{"formula": "lutetium copper oxide (LuCuO₂)", "sg": "P6₃/mmc", "xc": "Boltzmann equation in r2SCAN", "share of the lattice thermal conductivity that is tunnelling between modes at 300 K by the Boltzmann equation in r2SCAN [%]": 3.08, "ratio of the best direction's lattice thermal conductivity to the worst's at 300 K by the Boltzmann equation in r2SCAN": 1.34, "lattice thermal conductivity in r2SCAN at 300 K in the worst direction [W/(m K)]": 17.8, "mean width of the phonons, as a share of their frequency, at 300 K by the Boltzmann equation in r2SCAN [%]": 1.51, "mean lattice thermal conductivity at 300 K by the Boltzmann equation in r2SCAN [W/(m K)]": 19.86}
{"formula": "LaYO₂(O₂)", "sg": "Cm", "xc": "Boltzmann equation in r2SCAN", "share of the lattice thermal conductivity that is tunnelling between modes at 300 K by the Boltzmann equation in r2SCAN [%]": 2.13, "ratio of the best direction's lattice thermal conductivity to the worst's at 300 K by the Boltzmann equation in r2SCAN": 1.36, "lattice thermal conductivity in its worst direction at 300 K by the Boltzmann equation in r2SCAN [W/(m K)]": 6.88, "mean width of the phonons, as a share of their frequency, in r2SCAN at 300 K [%]": 1.9, "mean lattice thermal conductivity in r2SCAN at 300 K [W/(m K)]": 8.47}
{"formula": "copper gold tantalum telluride (CuAu₂TaTe₄)", "sg": "P-42c", "xc": "Boltzmann equation in r2SCAN", "share of the lattice thermal conductivity that is tunnelling between modes at 300 K by the Boltzmann equation in r2SCAN [%]": 2.43, "ratio of the best direction's lattice thermal conductivity to the worst's at 300 K by the Boltzmann equation in r2SCAN": 1.07, "lattice thermal conductivity in its worst direction at 300 K by the Boltzmann equation in r2SCAN [W/(m K)]": 1.83, "mean width of the phonons, as a share of their frequency, at 300 K by the Boltzmann equation in r2SCAN [%]": 2.67, "mean lattice thermal conductivity at 300 K by the Boltzmann equation in r2SCAN [W/(m K)]": 1.92}
{"formula": "CdZnTeSe", "sg": "R3m", "xc": "Boltzmann equation in r2SCAN+rVV10", "share of the lattice thermal conductivity that is tunnelling between modes at 300 K by the Boltzmann equation in r2SCAN [%]": 1.06, "ratio of the best direction's lattice thermal conductivity to the worst's at 300 K by the Boltzmann equation in r2SCAN": 1.13, "lattice thermal conductivity in its worst direction at 300 K by the Boltzmann equation in r2SCAN [W/(m K)]": 6.23, "mean width of the phonons, as a share of their frequency, in r2SCAN with dispersion forces at 300 K [%]": 1.9, "mean lattice thermal conductivity at 300 K by the Boltzmann equation in r2SCAN [W/(m K)]": 6.76}
{"formula": "KNa₃InGa₃BiSb₁₅", "sg": "Pm", "xc": "Boltzmann equation in r2SCAN+rVV10", "share of the lattice thermal conductivity that is tunnelling between modes at 300 K by the Boltzmann equation in r2SCAN [%]": 18.00, "ratio of the best direction's lattice thermal conductivity to the worst's at 300 K by the Boltzmann equation in r2SCAN": 3.61, "lattice thermal conductivity in its worst direction at 300 K by the Boltzmann equation in r2SCAN [W/(m K)]": 0.35, "mean width of the phonons, as a share of their frequency, at 300 K by the Boltzmann equation in r2SCAN [%]": 3.90, "mean lattice thermal conductivity at 300 K by the Boltzmann equation in r2SCAN [W/(m K)]": 0.67}
{"formula": "GdAlO₃ perovskite", "xc": "Boltzmann equation in r2SCAN", "share of the lattice thermal conductivity that is tunnelling between modes at 300 K by the Boltzmann equation in r2SCAN [%]": 6.55, "mean width of the phonons, as a share of their frequency, at 300 K by the Boltzmann equation in r2SCAN [%]": 1.77}
{"formula": "copper mercury aluminum sulfide (CuHg₂AlS₄)", "sg": "I-4", "xc": "Boltzmann equation in r2SCAN", "share of the lattice thermal conductivity that is tunnelling between modes at 300 K by the Boltzmann equation in r2SCAN [%]": 13.26, "ratio of the best direction's lattice thermal conductivity to the worst's at 300 K by the Boltzmann equation in r2SCAN": 1.09, "lattice thermal conductivity in its worst direction at 300 K by the Boltzmann equation in r2SCAN [W/(m K)]": 0.83, "mean width of the phonons, as a share of their frequency, at 300 K by the Boltzmann equation in r2SCAN [%]": 4.62, "mean lattice thermal conductivity at 300 K by the Boltzmann equation in r2SCAN [W/(m K)]": 0.88, "mean lattice thermal conductivity in r2SCAN at 300 K in grains of 20 nm [W/(m K)]": 0.44}
{"formula": "Mg₂SiO₄", "sg": "Fd-3m", "xc": "Boltzmann equation in r2SCAN", "share of the lattice thermal conductivity that is tunnelling between modes at 300 K by the Boltzmann equation in r2SCAN [%]": 1.95, "ratio of the best direction's lattice thermal conductivity to the worst's at 300 K by the Boltzmann equation in r2SCAN": 1.00, "lattice thermal conductivity in its worst direction at 300 K by the Boltzmann equation in r2SCAN [W/(m K)]": 33.37, "mean width of the phonons, as a share of their frequency, at 300 K by the Boltzmann equation in r2SCAN [%]": 0.79, "mean lattice thermal conductivity at 300 K by the Boltzmann equation in r2SCAN [W/(m K)]": 33.37, "measured": "Mg2SiO4 (forsterite, Pnma): thermal conductivity 3 W/(m K) (ceramic, approximate typical value)"}
{"formula": "Co₄Sn₆Te₃S₃", "sg": "R3", "xc": "Boltzmann equation in r2SCAN", "share of the lattice thermal conductivity that is tunnelling between modes at 300 K by the Boltzmann equation in r2SCAN [%]": 6.90, "ratio of the best direction's lattice thermal conductivity to the worst's at 300 K by the Boltzmann equation in r2SCAN": 1.25, "lattice thermal conductivity in its worst direction at 300 K by the Boltzmann equation in r2SCAN [W/(m K)]": 2.29, "mean width of the phonons, as a share of their frequency, in r2SCAN at 300 K [%]": 1.0, "mean lattice thermal conductivity in r2SCAN at 300 K [W/(m K)]": 2.48}
{"formula": "yttrium carbide (Y₄C₃)", "sg": "I-43d", "xc": "Boltzmann equation in r2SCAN", "share of the lattice thermal conductivity that is tunnelling between modes at 300 K by the Boltzmann equation in r2SCAN [%]": 15.62, "ratio of the best direction's lattice thermal conductivity to the worst's at 300 K by the Boltzmann equation in r2SCAN": 1.00, "lattice thermal conductivity in its worst direction at 300 K by the Boltzmann equation in r2SCAN [W/(m K)]": 3.88, "mean width of the phonons, as a share of their frequency, at 300 K by the Boltzmann equation in r2SCAN [%]": 2.18, "mean lattice thermal conductivity at 300 K by the Boltzmann equation in r2SCAN [W/(m K)]": 3.88}
{"formula": "BaPbHf2(BO3)4", "sg": "P-1", "xc": "Boltzmann equation in r2SCAN", "share of the lattice thermal conductivity that is tunnelling between modes at 300 K by the Boltzmann equation in r2SCAN [%]": 31.13, "ratio of the best direction's lattice thermal conductivity to the worst's at 300 K by the Boltzmann equation in r2SCAN": 2.03, "lattice thermal conductivity in its worst direction at 300 K by the Boltzmann equation in r2SCAN [W/(m K)]": 0.88, "mean width of the phonons, as a share of their frequency, in r2SCAN at 300 K [%]": 4.7, "mean lattice thermal conductivity at 300 K by the Boltzmann equation in r2SCAN [W/(m K)]": 1.38}
{"formula": "indium tungsten oxide (In₆WO₁₂)", "sg": "R-3", "xc": "Boltzmann equation in r2SCAN", "share of the lattice thermal conductivity that is tunnelling between modes at 300 K by the Boltzmann equation in r2SCAN [%]": 19.11, "ratio of the best direction's lattice thermal conductivity to the worst's at 300 K by the Boltzmann equation in r2SCAN": 1.26, "lattice thermal conductivity in its worst direction at 300 K by the Boltzmann equation in r2SCAN [W/(m K)]": 3.23, "mean width of the phonons, as a share of their frequency, in r2SCAN at 300 K [%]": 3.9, "mean lattice thermal conductivity in r2SCAN at 300 K [W/(m K)]": 3.5}
{"formula": "cesium sodium tin antimonide (CsNaSn₂Sb₂)", "sg": "R3m", "xc": "Boltzmann equation in r2SCAN+rVV10", "share of the lattice thermal conductivity that is tunnelling between modes at 300 K by the Boltzmann equation in r2SCAN [%]": 6.49, "ratio of the best direction's lattice thermal conductivity to the worst's at 300 K by the Boltzmann equation in r2SCAN": 1.69, "lattice thermal conductivity in its worst direction at 300 K by the Boltzmann equation in r2SCAN [W/(m K)]": 0.72, "mean width of the phonons, as a share of their frequency, at 300 K by the Boltzmann equation in r2SCAN [%]": 3.45, "mean lattice thermal conductivity at 300 K by the Boltzmann equation in r2SCAN [W/(m K)]": 1.05}
{"formula": "Er2HfS5", "sg": "C2/m", "xc": "Boltzmann equation in r2SCAN+rVV10", "share of the lattice thermal conductivity that is tunnelling between modes at 300 K by the Boltzmann equation in r2SCAN [%]": 6.00, "ratio of the lattice thermal conductivity in r2SCAN with dispersion forces at 300 K in the best direction to that in the worst": 2.3, "lattice thermal conductivity in r2SCAN with dispersion forces at 300 K in the worst direction [W/(m K)]": 2.01, "mean width of the phonons, as a share of their frequency, in r2SCAN with dispersion forces at 300 K [%]": 2.0, "mean lattice thermal conductivity at 300 K by the Boltzmann equation in r2SCAN [W/(m K)]": 3.22}
{"formula": "NiAs-type MnTe", "xc": "Boltzmann equation in r2SCAN+rVV10", "share of the lattice thermal conductivity that is tunnelling between modes at 300 K by the Boltzmann equation in r2SCAN [%]": 7.73, "mean width of the phonons, as a share of their frequency, at 300 K by the Boltzmann equation in r2SCAN [%]": 4.08}
{"formula": "9R perovskite BaSiO₃", "xc": "Boltzmann equation in r2SCAN", "share of the lattice thermal conductivity that is tunnelling between modes at 300 K by the Boltzmann equation in r2SCAN [%]": 15.12, "ratio of the best direction's lattice thermal conductivity to the worst's at 300 K by the Boltzmann equation in r2SCAN": 1.76, "lattice thermal conductivity in its worst direction at 300 K by the Boltzmann equation in r2SCAN [W/(m K)]": 3.33, "mean width of the phonons, as a share of their frequency, at 300 K by the Boltzmann equation in r2SCAN [%]": 5.30, "mean lattice thermal conductivity at 300 K by the Boltzmann equation in r2SCAN [W/(m K)]": 4.18, "mean lattice thermal conductivity in r2SCAN at 300 K in grains of 20 nm [W/(m K)]": 2.3}
{"formula": "Ca₂Ge₇O₁₆", "sg": "P-4b2", "xc": "Boltzmann equation in r2SCAN", "share of the lattice thermal conductivity that is tunnelling between modes at 300 K by the Boltzmann equation in r2SCAN [%]": 24.01, "mean width of the phonons, as a share of their frequency, at 300 K by the Boltzmann equation in r2SCAN [%]": 1.53}
{"formula": "In₂TeO₆", "sg": "P312", "xc": "Boltzmann equation in r2SCAN", "share of the lattice thermal conductivity that is tunnelling between modes at 300 K by the Boltzmann equation in r2SCAN [%]": 1.71, "ratio of the best direction's lattice thermal conductivity to the worst's at 300 K by the Boltzmann equation in r2SCAN": 1.08, "lattice thermal conductivity in its worst direction at 300 K by the Boltzmann equation in r2SCAN [W/(m K)]": 10.43, "mean width of the phonons, as a share of their frequency, at 300 K by the Boltzmann equation in r2SCAN [%]": 1.10, "mean lattice thermal conductivity in r2SCAN at 300 K [W/(m K)]": 11.0}
{"formula": "Ge₉O₃N₁₀", "sg": "P2₁/m", "xc": "Boltzmann equation in r2SCAN", "share of the lattice thermal conductivity that is tunnelling between modes at 300 K by the Boltzmann equation in r2SCAN [%]": 2.02, "ratio of the lattice thermal conductivity in r2SCAN at 300 K in the best direction to that in the worst": 8.2, "lattice thermal conductivity in r2SCAN at 300 K in the worst direction [W/(m K)]": 5.22, "mean width of the phonons, as a share of their frequency, in r2SCAN at 300 K [%]": 0.6, "mean lattice thermal conductivity at 300 K by the Boltzmann equation in r2SCAN [W/(m K)]": 19.52}
{"formula": "LiIn₃GaP₃TeS", "sg": "P2", "xc": "Boltzmann equation in r2SCAN+rVV10", "share of the lattice thermal conductivity that is tunnelling between modes at 300 K by the Boltzmann equation in r2SCAN [%]": 0.97, "ratio of the lattice thermal conductivity in r2SCAN with dispersion forces at 300 K in the best direction to that in the worst": 2.6, "lattice thermal conductivity in r2SCAN with dispersion forces at 300 K in the worst direction [W/(m K)]": 4.60, "mean width of the phonons, as a share of their frequency, in r2SCAN with dispersion forces at 300 K [%]": 0.6, "mean lattice thermal conductivity at 300 K by the Boltzmann equation in r2SCAN [W/(m K)]": 9.28}
{"formula": "zirconium tungsten rhenium nitride (ZrWRe₂N₆)", "sg": "Ama2", "xc": "Boltzmann equation in r2SCAN", "share of the lattice thermal conductivity that is tunnelling between modes at 300 K by the Boltzmann equation in r2SCAN [%]": 0.35, "mean width of the phonons, as a share of their frequency, at 300 K by the Boltzmann equation in r2SCAN [%]": 0.26}
{"formula": "copper niobium oxide (CuNb₃O₈)", "sg": "P2₁/c", "xc": "Boltzmann equation in r2SCAN", "share of the lattice thermal conductivity that is tunnelling between modes at 300 K by the Boltzmann equation in r2SCAN [%]": 36.42, "ratio of the best direction's lattice thermal conductivity to the worst's at 300 K by the Boltzmann equation in r2SCAN": 1.70, "lattice thermal conductivity in its worst direction at 300 K by the Boltzmann equation in r2SCAN [W/(m K)]": 1.50, "mean width of the phonons, as a share of their frequency, at 300 K by the Boltzmann equation in r2SCAN [%]": 4.00, "mean lattice thermal conductivity at 300 K by the Boltzmann equation in r2SCAN [W/(m K)]": 2.00}
{"formula": "Rb₂ZnAlAs₂Br", "sg": "P3m1", "xc": "Boltzmann equation in r2SCAN", "share of the lattice thermal conductivity that is tunnelling between modes at 300 K by the Boltzmann equation in r2SCAN [%]": 6.28, "ratio of the best direction's lattice thermal conductivity to the worst's at 300 K by the Boltzmann equation in r2SCAN": 2.22, "lattice thermal conductivity in its worst direction at 300 K by the Boltzmann equation in r2SCAN [W/(m K)]": 0.98, "mean width of the phonons, as a share of their frequency, in r2SCAN at 300 K [%]": 2.4, "mean lattice thermal conductivity at 300 K by the Boltzmann equation in r2SCAN [W/(m K)]": 1.78}
{"formula": "ordered Sn₀.₅Ge₀.₅Te", "sg": "R3m", "xc": "Boltzmann equation in r2SCAN+rVV10", "share of the lattice thermal conductivity that is tunnelling between modes at 300 K by the Boltzmann equation in r2SCAN [%]": 1.60, "ratio of the best direction's lattice thermal conductivity to the worst's at 300 K by the Boltzmann equation in r2SCAN": 7.24, "lattice thermal conductivity in its worst direction at 300 K by the Boltzmann equation in r2SCAN [W/(m K)]": 0.62, "mean width of the phonons, as a share of their frequency, at 300 K by the Boltzmann equation in r2SCAN [%]": 1.63, "mean lattice thermal conductivity at 300 K by the Boltzmann equation in r2SCAN [W/(m K)]": 3.22}